Calculated properties

Formula  Space group  Functional  Remark  Heat of formation [eV per atom]
Ga2B5N6P  R3m, no. 160  DFT (PBEsol)  -  -0.5
LaInSe2  Amm2, no. 38  PET-OMAD-S (machine-learned potential)  -  -1.3
Rb2ScCl5  P4/mmm, no. 123  DFT-LDA  doubtful: it includes the strain energy of another functional's geometry  -2.3
PbHgS2  Pmc2_1, no. 26  r2SCAN+rVV10  -  -0.4